DFT results

r2SCAN meta-GGA predicts that ScRh₄CuGa₂ (No. 123) has an imaginary dielectric function ε2 (interband only) at 3 eV of 14 and an imaginary dielectric function ε2 (interband only) at 5 eV of 9.6.

r2SCAN+U gives K2Mn3(HPO3)4 (R-3m) a Curie–Weiss temperature of -69 K.

r2SCAN meta-GGA gives Ca₂Pt₄GaAl₃ (No. 115) an ε′(633 nm) of -12 and an imaginary part of the dielectric constant at a wavelength of 633 nm of 12.

r2SCAN meta-GGA predicts that AgHf₄S₈ (No. 166) has an ε′(633 nm) of 8.3 and an imaginary part of the dielectric constant at a wavelength of 633 nm of 0.30.